DFT results

Task: estimate the r2SCAN meta-GGA result for KORb (F-43m, #216).
Answer: electron effective mass m* 0.39 m_0

Q: What does DFT (PBEsol) give for O6Pb2ScTa (P4/mmm, #123) (remark: doubtful)?
A: The electron effective mass m* is 0.44 m_0.

Task: estimate the r²SCAN+rVV10 result for Mg5S2Te4Zn (Cm, #8).
Answer: electron effective mass m* 0.23 m_0

Task: estimate the r2SCAN meta-GGA result for Cs2HfNa2Te4 (C222, #21) (remark: doubtful).
Answer: electron effective mass m* 1.34 m_0

Task: estimate the vdW-DF result for Ba3S9SrTa2 (P-3m1, #164).
Answer: electron effective mass m* 0.36 m_0

Q: What does PBEsol+SOC give for CsF6FrPb2 (Fm-3m, #225)?
A: The electron effective mass m* is 0.35 m_0.

Task: estimate the vdW-DF3-opt1 result for Ga2Hf3InIr3Mg3 (Imm2, #44) (remark: doubtful).
Answer: electron effective mass m* 1.14 m_0

Q: What does r2SCAN meta-GGA give for Al2S2Se (Imm2, #44)?
A: The electron effective mass m* is 0.40 m_0.

Q: What does rSCAN give for ordered SrTe0.25S0.75 (Pm-3m, #221)?
A: The electron effective mass m* is 0.40 m_0.

Q: What does PBEsol+D3 give for AgI4In (I-4, #82)?
A: The electron effective mass m* is 0.33 m_0.

Q: What does r²SCAN+SOC give for ordered In0.75Al0.25P0.625As0.375 (Cm, #8)?
A: The electron effective mass m* is 0.09 m_0.

Q: What does DFT (PBEsol) give for ZnSiN2 (P3m1)?
A: The electron effective mass m* is 0.24 m_0.

Q: What does optPBE-vdW give for LuO6Y3 (P3m1, #156)?
A: The electron effective mass m* is 0.84 m_0.

Q: What does r2SCAN meta-GGA give for BeZn4S5 (R3m)?
A: The electron effective mass m* is 0.22 m_0.

Q: What does DFT (PBEsol) give for InGa2P2As (Imm2)?
A: The electron effective mass m* is 0.06 m_0.

Q: What does r2SCAN meta-GGA give for Al3P2As (Pmm2)?
A: The electron effective mass m* is 0.31 m_0.

Task: estimate the DFT (PBEsol) result for BeO2 (Pa-3, #205).
Answer: electron effective mass m* 1.69 m_0

Task: estimate the optPBE-vdW result for ordered GaI0.5Br0.5 (C2/m, #12) (remark: doubtful: the gap is so narrow that the bands may be inverted).
Answer: electron effective mass m* 0.09 m_0

Q: What does HSE06 hybrid DFT give for TlGa2Al3As6 (P3m1)?
A: The electron effective mass m* is 0.07 m_0.

Task: estimate the optB86b-vdW result for InRb2S4Sc (P-3m1, #164).
Answer: electron effective mass m* 0.90 m_0

Q: What does WC give for CuNa2O2Rb (I4/mmm, #139)?
A: The electron effective mass m* is 0.66 m_0.

Task: estimate the r2SCAN meta-GGA result for AsCdCs (P4/nmm, #129).
Answer: electron effective mass m* 0.24 m_0

Task: estimate the r2SCAN meta-GGA result for Rb2AuF (R-3m).
Answer: electron effective mass m* 0.46 m_0

Task: estimate the r2SCAN meta-GGA result for Sc3TaO7 (C2221).
Answer: electron effective mass m* 1.54 m_0

Task: estimate the TPSS result for ordered Na2Se0.25S0.75 (Pm-3m, #221).
Answer: electron effective mass m* 0.29 m_0

Task: estimate the r²SCAN+D3(BJ)-ATM result for ordered YInSe2.5S0.5 (Cm, #8).
Answer: electron effective mass m* 0.19 m_0

Task: estimate the DFT (PBEsol) result for NO2TiY (I212121, #24).
Answer: electron effective mass m* 0.75 m_0

Q: What does TASK give for ordered In0.8Al0.2N (I-4m2, #119)?
A: The electron effective mass m* is 0.11 m_0.

Task: estimate the LAK result for O2RbTl (R-3m, #166).
Answer: electron effective mass m* 0.31 m_0

Q: What does DFT (PBEsol) give for ordered Cs0.25K0.25Rb0.5NaTe (I4mm, #107)?
A: The electron effective mass m* is 0.22 m_0.

Q: What does r²SCAN+rVV10 give for Cl6In2KY (R3, #146) (remark: doubtful: it relaxed to a cell whose proportions differ from the given one's by over 8%)?
A: The electron effective mass m* is 1.22 m_0.

Task: estimate the SOGGA result for Mg2S5TeZn4 (P3, #143).
Answer: electron effective mass m* 0.17 m_0